Computed values

Li1 P1 Sn1 (space group P6_3mc, hexagonal) / r²SCAN+rVV10 / heat of formation -0.4 eV atom⁻¹
Al2 Fe1 Li3 O6 (space group C2/m, monoclinic) / HSE06 / heat of formation -2.5 eV atom⁻¹
Ti3Sn2O10 (space group P1) / r2SCAN / heat of formation -2.7 eV atom⁻¹
K2AsS3 (space group C2/m) / r²SCAN+rVV10 / heat of formation -0.9 eV atom⁻¹
C4 Sc1 Ta4 (space group C2/m, monoclinic) / r2SCAN / heat of formation -0.8 eV atom⁻¹
O6 Th1 Ti2 (space group C2/c, monoclinic) / HSE06 / heat of formation -3.5 eV atom⁻¹; vs experimental value: O6 Th1 Ti2 (monoclinic (thorutite), C2/m): formation enthalpy = -3095 kJ/mol, or -3.5642 eV/atom (298 K)
Co9Si4B2 (space group I-42m) / r2SCAN / heat of formation -0.3 eV atom⁻¹
cubic AlP / vdW-DF3-opt2 / heat of formation -0.7 eV atom⁻¹; vs experimental value: formation enthalpy = -164.5 kJ/mol (298 K, relative to white phosphorus)
Ge1 Rh3 Ta2 (space group P6_3/mmc, hexagonal) / r2SCAN / heat of formation -0.4 eV atom⁻¹
Ba3 O7 Ti2 (space group Fmm2, orthorhombic) / r2SCAN / heat of formation -3.3 eV atom⁻¹
Au4 Pb4 Rb1 (space group P4_2/nmc, tetragonal) / r²SCAN+rVV10 / heat of formation -0.1 eV atom⁻¹
Rh1 Sc3 Si3 (space group Pnma, orthorhombic) / PBEsol / heat of formation -1.0 eV atom⁻¹
Fe1 Pd7 (space group I4/mmm, tetragonal) / r2SCAN / heat of formation -0.1 eV atom⁻¹
YZr3Ir2 (space group Pmc21) / r2SCAN / heat of formation -0.8 eV atom⁻¹
Zr3GeO8 (space group I-42m) / r²SCAN+rVV10 / heat of formation -3.3 eV atom⁻¹
Si1 Zr2 (space group I4/mcm, tetragonal) / r2SCAN / heat of formation -0.8 eV atom⁻¹; vs experimental value: formation enthalpy = -210 kJ/mol (298 K)